Simulation summary

Calculations on a Ga atom (neighbours O at 1.84, 1.84, 1.90 and 2.00 Å; nearest metal Zn at 2.80 Å; 2.71 Å from the defect) at an O vacancy (charge +1; the missing O was bonded to 2 Ga and 1 Zn; nearest metals Ga at 1.9 Å, Zn at 2.2 Å, Ga at 2.7 Å, Ga at 3.1 Å and Ga at 3.3 Å) in amorphous Ga-Zn oxide (Ga:Zn = 2:1) with r²SCAN (remark: not checked against measurements; a learned potential made the glass; this method's Ga and In couplings were 30 to 70% too small in two measured radicals; the isotropic part lacks core polarization; this form is never the stable one in HSE06) yield a Fermi contact term of the ⁶⁹Ga nucleus of 46.1 MHz, a ⁶⁹Ga hyperfine tensor principal component with the smallest absolute value of 45.8 MHz, a principal ⁶⁹Ga hyperfine coupling constant of intermediate magnitude of 46.2 MHz and a largest-magnitude principal value of the ⁶⁹Ga hyperfine tensor of 46.5 MHz.